DFT results

| compound | case | method | remark | stable charge state q for EF anywhere in the Si0.75Ge0.25 band gap [e] |
|---|---|---|---|---|
| a Si dangling bond (backed by two Ge and one Si) with Sb in place of the Si near the interface of HfO2/SiO2 on Si0.75Ge0.25(001) strained to Si | 0.6 Å into the Si0.75Ge0.25 from interface 4, the lower (001) face of Si0.75Ge0.25 against SiO2 | HSE06 | one site in one model; shallow levels aren't counted | 0.00 |
| V_O near the SiO2/Si0.75Ge0.25(001) interface, Si0.75Ge0.25 strained to Si | site in the amorphous SiO2 film, 5.6 Å off interface 2, CN = 2 (Si) | HSE06 | one site in one model; shallow levels aren't counted | 0.00 |